K2Na2OBr2 [I4/mmm, no. 139] was studied in PBE+D3(BJ), where its effective mass of electrons equals 0.37 m_e.
mullite-type Bi2Al4O9 (+1% biaxial strain in the (001) plane) was studied in DFT (PBEsol), where its hole conductivity effective mass (directional harmonic mean) equals 1.986 m_e, its energy relative to the unstrained structure equals 1.433 meV atom⁻¹ and its mean in-plane normal stress in the tension-positive convention equals 2.254 GPa.
Within MACE-MPA-0 (machine-learned potential), Ta3Sn [Pm-3n, no. 223] (+2.4% biaxial strain in the (001) plane, other dimensions held) is found to have an energy relative to the unstrained structure of 25.74 meV atom⁻¹ and a mean in-plane normal stress in the tension-positive convention of 8.662 GPa.
Within HSE06@PBE, ordered Hf0.5Zr0.5Si0.5Ge0.5O4 [I-4m2, no. 119] is found to have a theoretical minimum direct band gap of 7.058 eV.
LaTiO2S [P4/mmm] was studied in DFT (LDA), where its heat of formation equals -2.82 eV per atom.
h-BN [P63/mmc, no. 194] (started as P63/mmc) was studied in DFT (LDA), where its theoretical VBM–CBM gap equals 3.38 eV. Measurements on it find a band gap of 5.97 eV (hexagonal, single crystal).
Within PBE+D3(BJ), ordered TaS1.5Se0.5 [P3m1, no. 156] is found to have an electronic density of states at the Fermi level N(E_F) of 0.796 states/eV per atom.
An isolated sheet of WSe2 (-1% biaxial strain in its plane) was studied in DFT (PBE), where its average nearest-neighbor distance equals 2.542 Å, its vertical distance between the top and bottom atoms equals 3.386 Å, its shortest Se–neighbor distance in the first coordination shell equals 2.542 Å and its longest Se–neighbour distance in the first coordination sphere equals 2.542 Å.